| Formula | Space group | Theory | Remark | Result |
|---|---|---|---|---|
| FeP4 | C2221 | HSE06 + SOC | - | relaxation-time-normalized electrical conductivity of the undoped crystal at 900 K 0.00011 ×10¹⁸ per Ω m s |
| příbramite (CuSbSe2) | Pnma | r²SCAN + SOC | The undoped crystal's own electrons and holes change the coefficient by 10 μV/K or more up to 10¹⁸ per cm³ at 600 K and up to 10²⁰ at 900 K, and the second set's often at heavier doping and lower temperature too. Those values, of which some even have their sign reversed, hang on the gap, and on giving electrons and holes the same relaxation time. r2SCAN usually makes a gap too narrow | relaxation-time-normalized electrical conductivity of the undoped crystal at 300 K 8.9e-06 ×10¹⁸ per Ω m s |
| Cu4Mo5O17 | P-1 | r²SCAN + SOC | The undoped crystal's own electrons and holes change the coefficient by 10 μV/K or more up to 10¹⁸ per cm³ at 600 K and up to 10²⁰ at 900 K, and the second set's often at heavier doping and lower temperature too. Those values, of which some even have their sign reversed, hang on the gap, and on giving electrons and holes the same relaxation time. r2SCAN usually makes a gap too narrow. HSE06 gives these bands a gap of 1.65 eV; The holes are so heavy that they may hop rather than move in bands, which the calculation assumes | relaxation-time-normalized conductivity at 900 K (undoped, second-highest principal value) 0.027 ×10¹⁸ per Ω m s |
| half-Heusler TiPtSn | F-43m | HSE06 + SOC | - | relaxation-time-normalized electrical conductivity of the undoped crystal at 600 K 7.7e-05 ×10¹⁸ per Ω m s; relaxation-time-normalized electrical conductivity of the undoped crystal at 900 K 0.0078 ×10¹⁸ per Ω m s |
| orthorhombic SrYCuTe₃ | Cmcm | r²SCAN + SOC | The undoped crystal's own electrons and holes change the coefficient by 10 μV/K or more up to 10¹⁹ per cm³ at 900 K, and the second set's often at heavier doping and lower temperature too. Those values hang on the gap, and on giving electrons and holes the same relaxation time. r2SCAN usually makes a gap too narrow. HSE06 gives these bands a gap of 0.97 eV | σcc/τ at zero doping and T = 300 K 3.1e-06 ×10¹⁸ per Ω m s |
| tetragonal Ge₅Te₄Se | I4/mmm | HSE06 + SOC | - | σcc/τ at zero doping and T = 900 K 4.1 ×10¹⁸ per Ω m s |
| Sr2Cu2ZnO2Se2 | I4/mmm | HSE06 + SOC | - | a-axis electrical conductivity per relaxation time σ/τ of the undoped material at 900 K 5.5e-05 ×10¹⁸ per Ω m s; σcc/τ at zero doping and T = 900 K 5.2e-05 ×10¹⁸ per Ω m s |
| rocksalt lanthanum mononitride | - | HSE06 + SOC | - | relaxation-time-normalized electrical conductivity of the undoped crystal at 300 K 1.2e-05 ×10¹⁸ per Ω m s |
| Ag3InAl2Se6 | I-4 | HSE06 + SOC | - | a-axis electrical conductivity per relaxation time σ/τ of the undoped material at 900 K 0.00011 ×10¹⁸ per Ω m s; σcc/τ at zero doping and T = 900 K 0.00011 ×10¹⁸ per Ω m s |
| LaBiOS2 | P4/nmm | HSE06 + SOC | - | relaxation-time-normalized electrical conductivity of the undoped crystal at 300 K 1.9e-05 ×10¹⁸ per Ω m s |
| tetragonal Ba₃Sn₂ | P4₃2₁2 | HSE06 + SOC | - | a-axis electrical conductivity per relaxation time σ/τ of the undoped material at 300 K 5.1e-06 ×10¹⁸ per Ω m s; σcc/τ at zero doping and T = 300 K 4.3e-06 ×10¹⁸ per Ω m s; σcc/τ at zero doping and T = 600 K 0.0096 ×10¹⁸ per Ω m s; σcc/τ at zero doping and T = 900 K 0.13 ×10¹⁸ per Ω m s |
| trigonal BiTe (bismuth monotelluride) | P3̄m1 | r²SCAN + SOC | The undoped crystal's own electrons and holes change the coefficient by 10 μV/K or more up to 10²⁰ per cm³ at 300 K, up to 10²⁰ at 600 K and up to 10²⁰ at 900 K, and the second set's often at heavier doping and lower temperature too. Those values, of which some even have their sign reversed, hang on the overlap, and on giving electrons and holes the same relaxation time. r2SCAN can close a real gap. HSE06 gives these bands no gap | σcc/τ at zero doping and T = 300 K 1.3 ×10¹⁸ per Ω m s; σcc/τ at zero doping and T = 600 K 2.2 ×10¹⁸ per Ω m s; σcc/τ at zero doping and T = 900 K 4.1 ×10¹⁸ per Ω m s |
| orthorhombic Ca₃GaAs₃ | Pnma | r²SCAN + SOC | The undoped crystal's own electrons and holes change the coefficient by 10 μV/K or more up to 10¹⁹ per cm³ at 900 K, and the second set's often at heavier doping and lower temperature too. Those values hang on the gap, and on giving electrons and holes the same relaxation time. r2SCAN usually makes a gap too narrow. HSE06 gives these bands a gap of 0.95 eV | relaxation-time-normalized electrical conductivity of the undoped crystal at 300 K 3.2e-06 ×10¹⁸ per Ω m s |
| hexagonal ZnIn2S4 | P-3m1 | HSE06 + SOC | - | σcc/τ at zero doping and T = 600 K 0.00013 ×10¹⁸ per Ω m s; σcc/τ at zero doping and T = 900 K 0.0032 ×10¹⁸ per Ω m s |
| monoclinic Sr₂CdUO₆ | P2₁/c | r²SCAN + SOC | - | relaxation-time-normalized electrical conductivity of the undoped crystal at 900 K 0.00020 ×10¹⁸ per Ω m s |
| hexagonal WS₂ (tungsten(IV) sulfide) | P6̄m2 | HSE06 + SOC | - | σcc/τ at zero doping and T = 900 K 0.00022 ×10¹⁸ per Ω m s |
| rhombohedral MgIn₂Se₄ (magnesium indium selenide) | R3̄m | HSE06 + SOC | - | relaxation-time-normalized electrical conductivity of the undoped crystal at 600 K 6.1e-05 ×10¹⁸ per Ω m s |
| tetragonal CuHg₂BSe₄ | I4̄ | HSE06 + SOC | - | a-axis electrical conductivity per relaxation time σ/τ of the undoped material at 300 K 5.3e-06 ×10¹⁸ per Ω m s; a-axis electrical conductivity per relaxation time σ/τ of the undoped material at 600 K 0.0079 ×10¹⁸ per Ω m s; a-axis electrical conductivity per relaxation time σ/τ of the undoped material at 900 K 0.12 ×10¹⁸ per Ω m s; σcc/τ at zero doping and T = 300 K 3.9e-06 ×10¹⁸ per Ω m s; σcc/τ at zero doping and T = 600 K 0.0058 ×10¹⁸ per Ω m s; σcc/τ at zero doping and T = 900 K 0.086 ×10¹⁸ per Ω m s |
| Ca2Ga2Se2S3 | P-3m1 | r²SCAN + SOC | - | a-axis electrical conductivity per relaxation time σ/τ of the undoped material at 600 K 2.5e-05 ×10¹⁸ per Ω m s; σcc/τ at zero doping and T = 600 K 3.7e-06 ×10¹⁸ per Ω m s |
| half-Heusler TiRhBi | - | HSE06 + SOC | - | relaxation-time-normalized electrical conductivity of the undoped crystal at 600 K 0.00013 ×10¹⁸ per Ω m s; relaxation-time-normalized electrical conductivity of the undoped crystal at 900 K 0.011 ×10¹⁸ per Ω m s |
| hexagonal AgCuGa₂O₄ | P6̄m2 | r²SCAN + SOC | The undoped crystal's own electrons and holes change the coefficient by 10 μV/K or more up to 10¹⁹ per cm³ at 600 K and up to 10²⁰ at 900 K, and the second set's often at heavier doping and lower temperature too. Those values, of which some even have their sign reversed, hang on the gap, and on giving electrons and holes the same relaxation time. r2SCAN usually makes a gap too narrow. HSE06 gives these bands a gap of 1.64 eV | a-axis electrical conductivity per relaxation time σ/τ of the undoped material at 300 K 4.7e-05 ×10¹⁸ per Ω m s; σcc/τ at zero doping and T = 300 K 5.9e-05 ×10¹⁸ per Ω m s |
| orthorhombic CaYCuTe₂Se | Cmcm | r²SCAN + SOC | The undoped crystal's own electrons and holes change the coefficient by 10 μV/K or more up to 10¹⁹ per cm³ at 900 K, and the second set's often at heavier doping and lower temperature too. Those values hang on the gap, and on giving electrons and holes the same relaxation time. r2SCAN usually makes a gap too narrow. HSE06 gives these bands a gap of 1.01 eV | a-axis electrical conductivity per relaxation time σ/τ of the undoped material at 300 K 2.8e-06 ×10¹⁸ per Ω m s; undoped electrical conductivity over relaxation time along the b axis at 300 K 1.4e-06 ×10¹⁸ per Ω m s |
| hexagonal InAl₃Te₄ | P6₃mc | r²SCAN + SOC | The undoped crystal's own electrons and holes change the coefficient by 10 μV/K or more up to 10¹⁸ per cm³ at 900 K, and the second set's often at heavier doping and lower temperature too. Those values hang on the gap, and on giving electrons and holes the same relaxation time. r2SCAN usually makes a gap too narrow. HSE06 gives these bands a gap of 1.27 eV | a-axis electrical conductivity per relaxation time σ/τ of the undoped material at 600 K 0.00040 ×10¹⁸ per Ω m s |
| monoclinic Y₃NTe₃ | P2₁/c | r²SCAN + SOC | - | relaxation-time-normalized electrical conductivity of the undoped crystal at 600 K 1.8e-05 ×10¹⁸ per Ω m s |
| YSe2 | P21/c | r²SCAN + SOC | The undoped crystal's own electrons and holes change the coefficient by 10 μV/K or more up to 10¹⁹ per cm³ at 600 K and up to 10¹⁹ at 900 K, and the second set's often at heavier doping and lower temperature too. Those values hang on the gap, and on giving electrons and holes the same relaxation time. r2SCAN usually makes a gap too narrow. HSE06 gives these bands a gap of 0.54 eV | largest principal value of the undoped σ/τ tensor at 300 K 0.038 ×10¹⁸ per Ω m s |
| tetragonal BaAgTeF | P4/nmm | r²SCAN + SOC | - | a-axis electrical conductivity per relaxation time σ/τ of the undoped material at 900 K 3.2e-05 ×10¹⁸ per Ω m s; σcc/τ at zero doping and T = 900 K 1.5e-05 ×10¹⁸ per Ω m s |
| orthorhombic perovskite calcium zirconium sulfide | - | HSE06 + SOC | - | a-axis electrical conductivity per relaxation time σ/τ of the undoped material at 900 K 2.9e-05 ×10¹⁸ per Ω m s; undoped electrical conductivity over relaxation time along the b axis at 900 K 3.9e-05 ×10¹⁸ per Ω m s; σcc/τ at zero doping and T = 900 K 2.4e-05 ×10¹⁸ per Ω m s |
| monoclinic Ba₂ZnBiP | P2₁/m | HSE06 + SOC | - | relaxation-time-normalized electrical conductivity of the undoped crystal at 300 K 1.1e-05 ×10¹⁸ per Ω m s |
| hexagonal Sr₂CuZn₂P₃ | P6₃/mmc | r²SCAN + SOC | The undoped crystal's own electrons and holes change the coefficient by 10 μV/K or more up to 10¹⁹ per cm³ at 600 K and up to 10²⁰ at 900 K, and the second set's often at heavier doping and lower temperature too. Those values hang on the gap, and on giving electrons and holes the same relaxation time. r2SCAN usually makes a gap too narrow. HSE06 gives these bands a gap of 0.81 eV | σcc/τ at zero doping and T = 300 K 0.0020 ×10¹⁸ per Ω m s; σcc/τ at zero doping and T = 600 K 0.14 ×10¹⁸ per Ω m s |